[HISS] oxygen interstitial (O_i) in amorphous InGaZnO₄, at a site where it rests at charge 0 as a peroxide ion, with O bonded to Ga at 1.91 Å, Ga at 2.08 Å, and O bonded to Zn at 2.00 Å, In at 2.17 Å, Fermi level at the conduction band minimum, against ½O2 (remark: a learned potential made the glass; not checked against measurements, and a related check on crystals missed; one site in one model; includes a lasting rearrangement of the glass): formation energy (charge -2) = -1.82 eV
[RPBE//rev-vdW-DF2] NBN adsorbed on Ru(0001) (remark: the same calculation in rev-vdW-DF2 missed its lab check): formation energy (against NH3(g), BH3(g) and H2(g)) = -0.05 eV